Relaxed structures from a DFT study of these cases:
- H2 adsorbed on amorphous TiO2 with 4.1 OH per nm², carrying the product of O-H* + MoO2(acac)2 → O-MoO2(acac)* + Hacac
- the reaction MoO2(acac)* + H2 → MoHO2* + Hacac on amorphous TiO2 with 4.1 OH per nm², carrying the product of O-H* + MoO2(acac)2 → O-MoO2(acac)* + Hacac
- the reaction MoO2(acac)* + H2 → MoHO(OH)(acac)* on amorphous TiO2 with 4.1 OH per nm², carrying the product of O-H* + MoO2(acac)2 → O-MoO2(acac)* + Hacac
- the reaction MoO2(acac)* + H2 → (MoO2(acac)·H2)* (with its H-H bond parted) on amorphous TiO2 with 4.1 OH per nm², carrying the product of O-H* + MoO2(acac)2 → O-MoO2(acac)* + Hacac

They can include metastable forms and reference structures, such as a clean host or a free molecule. Learned potentials proposed many of the starting structures, and made any amorphous part.

A slab (C5H14MoO79Ti36), relaxed in r2SCAN+rVV10 with the first 47 atoms held:
135
Lattice="13 0 0 -6.5 11.2583 0 0 0 30" pbc="T T F"
O 7.145 3.862 6
O -3.152 5.491 6.403
O 4.19 3.112 6.476
O 3.922 0.177 6.751
Ti 8.773 4.061 6.781
O -2.293 8.465 6.923
O 9.6 2.466 7.042
Ti 5.65 3.967 7.07
Ti -2.344 6.75 7.476
Ti 3.905 1.723 7.724
O 5.365 5.664 7.66
Ti -2.189 10.043 7.885
O -0.652 6.258 7.987
Ti 9.406 1.253 8.396
O 8.118 4.448 8.43
O 4.618 8.38 8.356
O 4.009 11.092 8.418
O 5.609 2.754 8.466
O 7.615 0.843 8.588
O 2.293 1.978 8.579
O -0.467 9.516 8.633
O -3.709 9.711 8.83
Ti 5.281 6.845 9.042
O 4.681 0.531 9.054
O -3.212 6.684 9.059
O 7.301 7.459 9.077
O 1.489 4.777 9.332
O 6.505 10.214 9.358
Ti 4.756 9.804 9.48
Ti 6.247 1.338 9.596
Ti 8.244 5.801 9.605
Ti 0.102 5.889 9.558
Ti -5.104 9.102 9.731
O 9.808 2.031 9.946
O 3.756 6.204 9.909
Ti 1.299 1.832 10.098
Ti 0.307 9.35 10.187
O 2.165 9.78 10.227
O -0.526 1.768 10.281
O 6.402 5.481 10.282
O 0.693 7.411 10.531
Ti 2.87 4.807 10.566
O -1.097 5.112 10.661
O 4.293 3.589 10.766
O 5.373 8.192 10.752
O -0.17 11.157 10.923
O 1.778 0.325 10.963
O 6.776 2.559 11.075
O 8.902 5.014 11.142
Ti 10.99 1.421 11.204
O -1.433 8.993 11.154
O 1.806 3.083 11.345
O 4.378 10.724 11.279
Ti 5.813 4.258 11.438
O -4.411 8.8 11.443
Ti -2.453 4.945 11.835
Ti 2.658 10.101 11.949
O 1.977 5.522 12.102
O 8.773 0.705 12.159
O 10.692 3.056 12.166
Ti 1.493 7.291 12.311
Ti -2.797 8.568 12.283
O 4.71 5.591 12.374
Ti 5.079 7.522 12.371
O 3.114 8.147 12.391
O 0.914 9.353 12.39
O -2.497 6.748 12.503
Ti -0.773 10.432 12.59
Ti 2.141 0.075 12.732
Ti 7.459 1.811 12.669
O -2.687 10.637 12.713
O 6.799 7.033 12.978
O 11.902 1.181 13.097
Ti 1.896 3.382 13.211
O 6.373 3.897 13.31
O 6.286 0.696 13.488
O 5.423 9.02 13.472
O 2.182 1.642 13.591
O -1.229 8.941 13.676
O -5.584 10.363 13.656
O -2.151 4.785 13.802
O 0.467 6.876 13.836
Ti -1.433 3.004 13.878
O 0.292 3.658 13.961
H 0.232 5.944 13.974
Ti 7.341 8.415 13.991
Ti 5.32 10.816 13.983
O 8.369 2.537 14.141
O -3.787 8.168 14.053
O 3.294 4.019 14.211
Ti 4.824 4.934 14.186
O 3.451 10.585 14.185
Ti -2.916 6.467 14.433
O 4.446 6.665 14.689
H 7.071 0.375 15.024
Ti 7.534 4.122 15.047
O 8.559 5.592 14.991
Ti -0.472 8.409 15.247
O 1.355 8.856 15.241
O 10.789 2.417 15.368
O -1.667 7.004 15.604
O 7.73 0.333 15.749
O 5.915 4.579 15.693
O 6.771 8.157 15.689
O 5.801 11.155 15.716
Ti 9.086 1.824 15.796
Ti 2.633 9.96 15.814
O -1.111 10.019 15.944
H 6.407 10.528 16.133
H 3.462 2.599 16.233
Ti 5.091 7.55 16.15
O 8.242 3.184 16.542
O 3.992 8.929 16.455
H 10.869 0.352 16.734
O 9.895 0.388 16.848
O 4.977 0.79 17.155
H -0.054 8.676 17.233
C 3.58 2.657 17.315
H 5.534 5.599 17.358
H 3.595 3.696 17.637
O 5.142 6.458 17.591
Mo -0.247 10.413 17.551
C 4.809 1.918 17.726
O 1.661 9.832 17.732
H 2.714 2.156 17.758
H 2.112 10.516 18.254
O 7.23 0.669 18.586
C 5.693 2.462 18.662
O -1.154 9.929 18.861
C 6.884 1.843 18.994
H 5.489 3.445 19.061
H 8.826 2.621 19.287
C 7.899 2.518 19.854
H 7.566 3.5 20.179
H 8.114 1.892 20.722

A slab (C5H14MoO79Ti36), relaxed in r2SCAN+rVV10 with the first 47 atoms held:
135
Lattice="13 0 0 -6.5 11.2583 0 0 0 30" pbc="T T F"
O 7.145 3.862 6
O -3.152 5.491 6.403
O 4.19 3.112 6.476
O 3.922 0.177 6.751
Ti 8.773 4.061 6.781
O -2.293 8.465 6.923
O 9.6 2.466 7.042
Ti 5.65 3.967 7.07
Ti -2.344 6.75 7.476
Ti 3.905 1.723 7.724
O 5.365 5.664 7.66
Ti -2.189 10.043 7.885
O -0.652 6.258 7.987
Ti 9.406 1.253 8.396
O 8.118 4.448 8.43
O 4.618 8.38 8.356
O 4.009 11.092 8.418
O 5.609 2.754 8.466
O 7.615 0.843 8.588
O 2.293 1.978 8.579
O -0.467 9.516 8.633
O -3.709 9.711 8.83
Ti 5.281 6.845 9.042
O 4.681 0.531 9.054
O -3.212 6.684 9.059
O 7.301 7.459 9.077
O 1.489 4.777 9.332
O 6.505 10.214 9.358
Ti 4.756 9.804 9.48
Ti 6.247 1.338 9.596
Ti 8.244 5.801 9.605
Ti 0.102 5.889 9.558
Ti -5.104 9.102 9.731
O 9.808 2.031 9.946
O 3.756 6.204 9.909
Ti 1.299 1.832 10.098
Ti 0.307 9.35 10.187
O 2.165 9.78 10.227
O -0.526 1.768 10.281
O 6.402 5.481 10.282
O 0.693 7.411 10.531
Ti 2.87 4.807 10.566
O -1.097 5.112 10.661
O 4.293 3.589 10.766
O 5.373 8.192 10.752
O -0.17 11.157 10.923
O 1.778 0.325 10.963
O 6.78 2.564 11.064
Ti 10.991 1.418 11.202
O 8.897 5.035 11.153
O -1.398 8.984 11.238
O 1.806 3.083 11.345
O 4.372 10.718 11.281
Ti 5.813 4.257 11.437
O -4.386 8.763 11.43
Ti -2.456 4.948 11.834
Ti 2.654 10.119 11.962
O 10.694 3.056 12.142
O 1.978 5.525 12.1
O 8.761 0.709 12.159
Ti 1.514 7.299 12.29
Ti -2.823 8.575 12.319
O 4.719 5.597 12.374
Ti 5.095 7.523 12.377
O 3.123 8.146 12.382
O 0.915 9.352 12.412
O -2.455 6.76 12.523
Ti -0.766 10.446 12.594
Ti 2.143 0.097 12.739
Ti 7.452 1.834 12.673
O -2.691 10.627 12.718
O 6.818 7.046 12.973
O 11.891 1.179 13.089
Ti 1.882 3.399 13.21
O 6.368 3.882 13.3
O 6.261 0.731 13.478
O 5.437 9.021 13.478
O 2.176 1.661 13.609
O -5.552 10.356 13.642
O -2.206 4.754 13.786
O 0.446 6.861 13.806
Ti -1.442 2.985 13.863
O 0.271 3.687 13.94
H 0.201 5.926 13.912
O -1.196 9.097 13.879
Ti 7.349 8.425 14.001
Ti 5.266 10.809 13.994
O 8.377 2.544 14.133
O -3.767 8.172 14.06
O 3.273 4.044 14.209
Ti 4.82 4.933 14.187
O 3.44 10.575 14.191
Ti -2.93 6.431 14.428
O 4.47 6.668 14.69
H 7.075 0.368 15.013
O 8.527 5.597 15
Ti 7.533 4.11 15.051
Ti -0.388 8.254 15.212
O 1.424 8.756 15.288
O 10.789 2.411 15.354
O -1.628 6.878 15.555
O 7.74 0.32 15.726
O 5.898 4.549 15.684
O 6.792 8.164 15.697
O 5.809 11.152 15.706
Ti 9.088 1.805 15.8
H 3.447 2.082 15.869
Ti 2.621 9.931 15.916
H 6.393 10.508 16.13
Ti 5.115 7.545 16.161
O 8.242 3.184 16.531
O 4.034 8.932 16.478
H 10.886 0.364 16.725
O -0.763 9.361 16.655
O 9.913 0.405 16.83
C 3.442 2.218 16.952
O 5.097 0.574 17.14
H 3.24 3.259 17.192
H 2.638 1.589 17.344
H 5.534 5.566 17.322
C 4.737 1.75 17.517
O 5.173 6.432 17.581
O 1.66 9.858 17.693
Mo 0.027 10.529 17.849
C 5.487 2.547 18.375
O 7.29 1.043 18.535
H 5.111 3.525 18.637
C 6.755 2.177 18.813
H 8.608 3.093 19.265
O -0.573 10.051 19.338
C 7.587 3.089 19.644
H 7.189 4.101 19.659
H 7.617 2.699 20.665
H -3.539 7.603 23.548
H -2.889 7.248 23.58

A slab (C5H14MoO79Ti36), relaxed in r2SCAN+rVV10 with the first 47 atoms held:
135
Lattice="13 0 0 -6.5 11.2583 0 0 0 30" pbc="T T F"
O 7.145 3.862 6
O -3.152 5.491 6.403
O 4.19 3.112 6.476
O 3.922 0.177 6.751
Ti 8.773 4.061 6.781
O -2.293 8.465 6.923
O 9.6 2.466 7.042
Ti 5.65 3.967 7.07
Ti -2.344 6.75 7.476
Ti 3.905 1.723 7.724
O 5.365 5.664 7.66
Ti -2.189 10.043 7.885
O -0.652 6.258 7.987
Ti 9.406 1.253 8.396
O 8.118 4.448 8.43
O 4.618 8.38 8.356
O 4.009 11.092 8.418
O 5.609 2.754 8.466
O 7.615 0.843 8.588
O 2.293 1.978 8.579
O -0.467 9.516 8.633
O -3.709 9.711 8.83
Ti 5.281 6.845 9.042
O 4.681 0.531 9.054
O -3.212 6.684 9.059
O 7.301 7.459 9.077
O 1.489 4.777 9.332
O 6.505 10.214 9.358
Ti 4.756 9.804 9.48
Ti 6.247 1.338 9.596
Ti 8.244 5.801 9.605
Ti 0.102 5.889 9.558
Ti -5.104 9.102 9.731
O 9.808 2.031 9.946
O 3.756 6.204 9.909
Ti 1.299 1.832 10.098
Ti 0.307 9.35 10.187
O 2.165 9.78 10.227
O -0.526 1.768 10.281
O 6.402 5.481 10.282
O 0.693 7.411 10.531
Ti 2.87 4.807 10.566
O -1.097 5.112 10.661
O 4.293 3.589 10.766
O 5.373 8.192 10.752
O -0.17 11.157 10.923
O 1.778 0.325 10.963
O 6.78 2.564 11.064
Ti 10.991 1.418 11.202
O 8.897 5.035 11.153
O -1.398 8.985 11.238
O 1.806 3.084 11.344
O 4.372 10.718 11.281
Ti 5.813 4.257 11.437
O -4.387 8.762 11.429
Ti -2.456 4.948 11.834
Ti 2.654 10.119 11.963
O 10.693 3.056 12.142
O 1.978 5.524 12.101
O 8.761 0.708 12.159
Ti 1.513 7.299 12.291
Ti -2.824 8.575 12.318
O 4.718 5.597 12.374
Ti 5.095 7.523 12.376
O 3.123 8.146 12.383
O 0.915 9.351 12.412
O -2.455 6.761 12.523
Ti -0.767 10.445 12.593
Ti 2.143 0.1 12.74
Ti 7.452 1.834 12.673
O -2.693 10.627 12.719
O 6.817 7.047 12.973
O 11.891 1.179 13.089
Ti 1.881 3.402 13.209
O 6.368 3.883 13.3
O 6.261 0.73 13.478
O 5.437 9.022 13.477
O 2.176 1.663 13.609
O -5.552 10.357 13.643
O -2.207 4.755 13.786
O 0.445 6.86 13.805
Ti -1.442 2.985 13.863
O 0.27 3.688 13.939
H 0.2 5.926 13.913
O -1.196 9.096 13.878
Ti 7.348 8.426 14
Ti 5.266 10.809 13.993
O 8.376 2.544 14.133
O -3.768 8.173 14.06
O 3.273 4.046 14.209
Ti 4.82 4.933 14.187
O 3.44 10.575 14.191
Ti -2.931 6.431 14.427
O 4.471 6.669 14.69
H 7.074 0.369 15.013
O 8.527 5.598 15
Ti 7.533 4.11 15.051
Ti -0.389 8.255 15.212
O 1.422 8.756 15.287
O 10.789 2.41 15.354
O -1.63 6.879 15.556
O 7.74 0.321 15.726
O 5.898 4.547 15.685
O 6.791 8.165 15.696
O 5.808 11.152 15.706
Ti 9.088 1.805 15.801
H 3.445 2.088 15.882
Ti 2.62 9.931 15.917
H 6.399 10.513 16.129
Ti 5.115 7.545 16.161
O 8.243 3.185 16.531
O 4.032 8.932 16.479
O -0.765 9.367 16.649
H 10.886 0.362 16.725
O 9.912 0.403 16.829
C 3.445 2.228 16.964
O 5.096 0.579 17.147
H 3.248 3.27 17.202
H 5.536 5.565 17.317
H 2.641 1.603 17.363
C 4.741 1.757 17.525
O 5.175 6.43 17.579
O 1.657 9.857 17.692
Mo 0.025 10.529 17.85
H -1.785 7.034 18.327
C 5.496 2.552 18.38
O 7.293 1.04 18.539
H 5.124 3.531 18.643
C 6.764 2.177 18.816
H -1.6 7.303 18.994
H 8.625 3.077 19.275
O -0.576 10.047 19.337
C 7.601 3.086 19.646
H 7.214 4.102 19.652
H 7.619 2.702 20.67

A slab (C5H12MoO79Ti36), relaxed in r2SCAN+rVV10 with the first 47 atoms held:
133
Lattice="13 0 0 -6.5 11.2583 0 0 0 30" pbc="T T F"
O 7.145 3.862 6
O -3.152 5.491 6.403
O 4.19 3.112 6.476
O 3.922 0.177 6.751
Ti 8.773 4.061 6.781
O -2.293 8.465 6.923
O 9.6 2.466 7.042
Ti 5.65 3.967 7.07
Ti -2.344 6.75 7.476
Ti 3.905 1.723 7.724
O 5.365 5.664 7.66
Ti -2.189 10.043 7.885
O -0.652 6.258 7.987
Ti 9.406 1.253 8.396
O 8.118 4.448 8.43
O 4.618 8.38 8.356
O 4.009 11.092 8.418
O 5.609 2.754 8.466
O 7.615 0.843 8.588
O 2.293 1.978 8.579
O -0.467 9.516 8.633
O -3.709 9.711 8.83
Ti 5.281 6.845 9.042
O 4.681 0.531 9.054
O -3.212 6.684 9.059
O 7.301 7.459 9.077
O 1.489 4.777 9.332
O 6.505 10.214 9.358
Ti 4.756 9.804 9.48
Ti 6.247 1.338 9.596
Ti 8.244 5.801 9.605
Ti 0.102 5.889 9.558
Ti -5.104 9.102 9.731
O 9.808 2.031 9.946
O 3.756 6.204 9.909
Ti 1.299 1.832 10.098
Ti 0.307 9.35 10.187
O 2.165 9.78 10.227
O -0.526 1.768 10.281
O 6.402 5.481 10.282
O 0.693 7.411 10.531
Ti 2.87 4.807 10.566
O -1.097 5.112 10.661
O 4.293 3.589 10.766
O 5.373 8.192 10.752
O -0.17 11.157 10.923
O 1.778 0.325 10.963
O 6.78 2.564 11.064
Ti 10.991 1.418 11.202
O 8.897 5.035 11.153
O -1.399 8.985 11.237
O 1.806 3.084 11.344
O 4.372 10.718 11.281
Ti 5.813 4.257 11.438
O -4.387 8.762 11.43
Ti -2.456 4.948 11.834
Ti 2.654 10.118 11.962
O 10.693 3.056 12.142
O 1.977 5.524 12.101
O 8.762 0.708 12.159
Ti 1.513 7.299 12.291
Ti -2.823 8.575 12.319
O 4.718 5.597 12.374
Ti 5.094 7.523 12.376
O 3.123 8.146 12.382
O 0.915 9.351 12.412
O -2.455 6.761 12.523
Ti -0.768 10.445 12.593
Ti 2.142 0.098 12.74
Ti 7.453 1.833 12.672
O -2.693 10.627 12.719
O 6.817 7.046 12.974
O 11.891 1.179 13.089
Ti 1.881 3.401 13.21
O 6.367 3.884 13.3
O 6.261 0.73 13.477
O 5.437 9.021 13.478
O 2.175 1.662 13.608
O -5.553 10.356 13.643
O -2.206 4.755 13.786
O 0.445 6.861 13.805
Ti -1.443 2.985 13.863
O 0.27 3.687 13.94
H 0.2 5.927 13.913
O -1.197 9.095 13.875
Ti 7.347 8.424 14.001
Ti 5.267 10.809 13.994
O 8.375 2.543 14.134
O -3.768 8.173 14.06
O 3.272 4.045 14.209
Ti 4.819 4.934 14.187
O 3.44 10.574 14.191
Ti -2.93 6.432 14.429
O 4.468 6.668 14.69
H 7.072 0.37 15.014
O 8.527 5.599 14.999
Ti 7.532 4.111 15.05
Ti -0.389 8.258 15.212
O 1.423 8.756 15.288
O 10.787 2.411 15.354
O -1.629 6.881 15.556
O 7.738 0.32 15.727
O 5.898 4.55 15.685
O 6.79 8.161 15.697
O 5.808 11.152 15.707
Ti 9.086 1.806 15.801
H 3.439 2.096 15.881
Ti 2.621 9.93 15.915
H 6.394 10.51 16.132
Ti 5.113 7.542 16.163
O 8.242 3.186 16.53
O 4.033 8.931 16.478
O -0.765 9.375 16.645
H 10.885 0.363 16.723
O 9.912 0.403 16.827
C 3.437 2.232 16.964
O 5.103 0.596 17.123
H 3.24 3.274 17.206
H 5.53 5.565 17.337
H 2.632 1.607 17.36
C 4.731 1.758 17.527
O 5.167 6.433 17.585
O 1.657 9.862 17.692
Mo 0.028 10.543 17.838
C 5.467 2.537 18.415
O 7.292 1.055 18.53
H 5.077 3.502 18.705
C 6.739 2.172 18.843
H 8.48 3.326 19.129
O -0.585 10.074 19.325
C 7.57 3.08 19.68
H 7.041 3.996 19.934
H 7.87 2.556 20.589

A slab (C5H14MoO79Ti36), relaxed in r2SCAN+rVV10 with the first 47 atoms held:
135
Lattice="13 0 0 -6.5 11.2583 0 0 0 30" pbc="T T F"
O 7.145 3.862 6
O -3.152 5.491 6.403
O 4.19 3.112 6.476
O 3.922 0.177 6.751
Ti 8.773 4.061 6.781
O -2.293 8.465 6.923
O 9.6 2.466 7.042
Ti 5.65 3.967 7.07
Ti -2.344 6.75 7.476
Ti 3.905 1.723 7.724
O 5.365 5.664 7.66
Ti -2.189 10.043 7.885
O -0.652 6.258 7.987
Ti 9.406 1.253 8.396
O 8.118 4.448 8.43
O 4.618 8.38 8.356
O 4.009 11.092 8.418
O 5.609 2.754 8.466
O 7.615 0.843 8.588
O 2.293 1.978 8.579
O -0.467 9.516 8.633
O -3.709 9.711 8.83
Ti 5.281 6.845 9.042
O 4.681 0.531 9.054
O -3.212 6.684 9.059
O 7.301 7.459 9.077
O 1.489 4.777 9.332
O 6.505 10.214 9.358
Ti 4.756 9.804 9.48
Ti 6.247 1.338 9.596
Ti 8.244 5.801 9.605
Ti 0.102 5.889 9.558
Ti -5.104 9.102 9.731
O 9.808 2.031 9.946
O 3.756 6.204 9.909
Ti 1.299 1.832 10.098
Ti 0.307 9.35 10.187
O 2.165 9.78 10.227
O -0.526 1.768 10.281
O 6.402 5.481 10.282
O 0.693 7.411 10.531
Ti 2.87 4.807 10.566
O -1.097 5.112 10.661
O 4.293 3.589 10.766
O 5.373 8.192 10.752
O -0.17 11.157 10.923
O 1.778 0.325 10.963
O 6.779 2.563 11.065
Ti 10.991 1.418 11.204
O 8.902 5.035 11.153
O -1.405 8.985 11.222
O 1.808 3.082 11.346
O 4.377 10.717 11.283
Ti 5.813 4.257 11.438
O -4.39 8.769 11.432
Ti -2.453 4.951 11.838
Ti 2.653 10.111 11.951
O 10.697 3.059 12.148
O 1.988 5.521 12.103
O 8.773 0.706 12.157
Ti 1.513 7.298 12.289
Ti -2.819 8.577 12.316
O 4.726 5.6 12.384
Ti 5.091 7.528 12.377
O 3.128 8.148 12.387
O 0.919 9.342 12.411
O -2.459 6.761 12.526
Ti -0.771 10.433 12.597
Ti 2.138 0.094 12.739
Ti 7.458 1.821 12.666
O -2.697 10.632 12.713
O 6.814 7.056 12.978
O 11.89 1.179 13.094
Ti 1.893 3.395 13.212
O 6.378 3.885 13.301
O 6.284 0.711 13.488
O 5.421 9.024 13.492
O 2.173 1.656 13.605
O -5.565 10.358 13.65
O -2.19 4.762 13.795
O 0.443 6.852 13.794
O -1.21 9.074 13.841
Ti -1.436 2.991 13.866
O 0.279 3.683 13.941
H 0.219 5.914 13.915
Ti 7.346 8.43 14.007
Ti 5.267 10.814 14.003
O 8.375 2.522 14.138
O -3.773 8.176 14.063
O 3.292 4.03 14.216
Ti 4.831 4.929 14.193
O 3.435 10.604 14.238
Ti -2.92 6.444 14.435
O 4.47 6.659 14.716
H 7.074 0.391 14.973
Ti 7.547 4.109 15.044
O 8.538 5.6 14.994
Ti -0.373 8.269 15.203
O 1.452 8.733 15.29
O 10.791 2.408 15.36
O -1.634 6.916 15.575
O 5.921 4.55 15.688
O 6.788 8.168 15.708
O 5.806 11.156 15.72
O 7.658 0.329 15.761
Ti 9.098 1.802 15.802
Ti 2.631 9.907 15.923
H 6.413 10.526 16.132
Ti 5.121 7.537 16.177
H 3.515 2.995 16.516
O 8.278 3.191 16.526
O 4.028 8.918 16.527
O -0.735 9.539 16.507
H 10.885 0.352 16.698
O 9.915 0.393 16.844
O 5.122 1.114 17.355
H 5.569 5.563 17.353
Mo -0.133 10.929 17.544
C 3.658 2.953 17.598
O 5.204 6.43 17.601
O 1.634 9.885 17.72
C 4.947 2.28 17.917
H 2.823 2.381 18.011
H 3.63 3.963 18.003
H 2.181 10.235 18.433
O 7.471 1.054 18.514
C 5.926 2.829 18.731
C 7.156 2.222 18.98
H 9.078 3.102 19.129
H 5.744 3.809 19.152
H -1.91 10.302 19.152
O -0.944 10.359 19.171
C 8.219 2.901 19.775
H 7.87 3.841 20.196
H 8.559 2.244 20.578

A slab (C5H14MoO79Ti36, net moment 2 μB), relaxed in r2SCAN+rVV10 with the first 47 atoms held:
135
Lattice="13 0 0 -6.5 11.2583 0 0 0 30" pbc="T T F"
O 7.145 3.862 6
O -3.152 5.491 6.403
O 4.19 3.112 6.476
O 3.922 0.177 6.751
Ti 8.773 4.061 6.781
O -2.293 8.465 6.923
O 9.6 2.466 7.042
Ti 5.65 3.967 7.07
Ti -2.344 6.75 7.476
Ti 3.905 1.723 7.724
O 5.365 5.664 7.66
Ti -2.189 10.043 7.885
O -0.652 6.258 7.987
Ti 9.406 1.253 8.396
O 8.118 4.448 8.43
O 4.618 8.38 8.356
O 4.009 11.092 8.418
O 5.609 2.754 8.466
O 7.615 0.843 8.588
O 2.293 1.978 8.579
O -0.467 9.516 8.633
O -3.709 9.711 8.83
Ti 5.281 6.845 9.042
O 4.681 0.531 9.054
O -3.212 6.684 9.059
O 7.301 7.459 9.077
O 1.489 4.777 9.332
O 6.505 10.214 9.358
Ti 4.756 9.804 9.48
Ti 6.247 1.338 9.596
Ti 8.244 5.801 9.605
Ti 0.102 5.889 9.558
Ti -5.104 9.102 9.731
O 9.808 2.031 9.946
O 3.756 6.204 9.909
Ti 1.299 1.832 10.098
Ti 0.307 9.35 10.187
O 2.165 9.78 10.227
O -0.526 1.768 10.281
O 6.402 5.481 10.282
O 0.693 7.411 10.531
Ti 2.87 4.807 10.566
O -1.097 5.112 10.661
O 4.293 3.589 10.766
O 5.373 8.192 10.752
O -0.17 11.157 10.923
O 1.778 0.325 10.963
O 6.779 2.56 11.071
Ti 10.99 1.418 11.2
O 8.895 5.03 11.152
O -1.403 8.985 11.225
O 1.807 3.084 11.343
O 4.378 10.716 11.283
Ti 5.815 4.255 11.436
O -4.387 8.771 11.432
Ti -2.458 4.952 11.832
Ti 2.656 10.106 11.951
O 10.699 3.057 12.141
O 1.983 5.522 12.1
O 8.776 0.706 12.155
Ti 1.503 7.296 12.301
Ti -2.814 8.577 12.32
O 4.724 5.598 12.377
Ti 5.087 7.526 12.374
O 3.123 8.148 12.388
O 0.92 9.346 12.408
O -2.463 6.76 12.522
Ti -0.769 10.426 12.609
Ti 2.14 0.1 12.738
Ti 7.459 1.813 12.669
O -2.698 10.645 12.703
O 6.811 7.053 12.976
O 11.894 1.182 13.094
Ti 1.882 3.402 13.204
O 6.376 3.886 13.305
O 6.294 0.703 13.5
O 5.421 9.024 13.486
O 2.164 1.664 13.606
O -5.572 10.362 13.642
O -2.217 4.751 13.786
O 0.449 6.859 13.803
O -1.223 9.086 13.844
Ti -1.44 2.999 13.861
O 0.27 3.696 13.935
H 0.215 5.922 13.914
Ti 7.344 8.429 14.001
Ti 5.29 10.816 13.989
O 8.373 2.517 14.148
O -3.781 8.174 14.063
O 3.282 4.041 14.198
Ti 4.826 4.932 14.185
O 3.44 10.6 14.207
Ti -2.941 6.434 14.43
O 4.468 6.662 14.702
H 7.068 0.39 15.03
O 8.512 5.588 14.999
Ti 7.528 4.101 15.05
Ti -0.429 8.29 15.266
O 1.426 8.776 15.28
O 10.801 2.425 15.368
O -1.668 6.873 15.57
O 5.899 4.54 15.691
O 6.784 8.174 15.703
O 5.809 11.153 15.712
O 7.689 0.325 15.789
Ti 9.111 1.821 15.806
Ti 2.632 9.918 15.858
H 3.472 2.644 16.109
H 6.384 10.497 16.13
Ti 5.113 7.542 16.165
O 8.262 3.183 16.544
O 4.023 8.922 16.495
O -0.8 9.403 16.579
H 10.894 0.367 16.699
O 9.924 0.405 16.842
O 5.213 1.041 16.993
C 3.574 2.702 17.192
H 5.547 5.568 17.343
H 3.441 3.729 17.529
H 2.781 2.081 17.621
C 4.886 2.141 17.611
O 5.182 6.435 17.594
Mo -0.037 10.883 17.617
O 1.712 9.921 17.745
H 2.322 10.369 18.348
C 5.662 2.756 18.576
O 7.375 1.134 18.707
H -1.597 9.554 18.904
C 6.905 2.277 19.021
H 5.316 3.705 18.963
O -0.987 10.272 19.123
H 8.63 3.451 19.286
C 7.775 3.128 19.885
H 7.253 4.009 20.252
H 8.159 2.54 20.718
